First-principles data

compound & space group & system & method & remark & total magnetization of the cell [μ_B] & maximum atom-resolved spin moment [μ_B] \\
\hline
Al6GaP3As4 & Imm2 & neutral Ga-on-As antisite defect (site 4 of 4), 28-atom simulation cell & MS1 & doubtful: the moment doesn't fit the electron count, so bands are partly filled on this k-mesh & 1 & 0.189 \\
GaLaOS2 & Pbcm & P incorporated on the O sublattice, substitution level 1/8 & LDA & - & 1 & 0.478 \\